Calculated properties

compound & symmetry & case & method & result \\
\hline
BaFMgP & P4/nmm & - & hybrid DFT (HSE06) & computed smallest valence-to-conduction band separation at the same k-point 2.46 eV; computed band gap in the presence of spin-orbit coupling 2.43 eV \\
Al3CaPt & I4mm & neutral Al vacancy & r²SCAN with the RPA's correction & V_Al formation energy (RPA-corrected) 1.58 eV \\
CaRuO4 & P-1 & (-111) surface & DFT (r2SCAN) & surface energy per unit area 0.57 J/m^2 \\
GeN4Pr6 & Cmcm & - & DFT (r2SCAN) & mass density 7.09 g cm⁻³; energy relative to competing phases 11 meV per atom; DOS(E_F) 0.31 per eV per atom \\
Cs3ErTe3 & C2/m & - & DFT (r2SCAN) & heat of formation -1.45 eV atom⁻¹ \\
Ba8C8F16O24PtZn7 & Pm & - & DFT (r2SCAN) & magnetic moment per atom 0.00 Bohr magnetons per atom \\
LaN2Nb & R-3m & neutral N vacancy, N-rich regime & DFT (r2SCAN) & E_f 3.19 eV \\
DyCuBi2 & P4/nmm & - & DFT (r2SCAN) & heat of formation -0.47 eV atom⁻¹ \\
Ba2CdSe3 & Pnma & - & hybrid DFT (HSE06) & computed smallest valence-to-conduction band separation at the same k-point 2.54 eV; computed band gap in the presence of spin-orbit coupling 2.42 eV \\
CdSnSb2 & I-42d & - & DFT (r2SCAN) & compression modulus 43 GPa \\
δ-AuSn & P63/mmc & (10-11) surface & RPBE & surface energy per unit area 0.41 J/m^2 \\
orthorhombic perovskite lanthanum indate & - & - & G0W0@r²SCAN & computed difference between the direct and fundamental G0W0 band gaps without excitonic effects 0.00 eV \\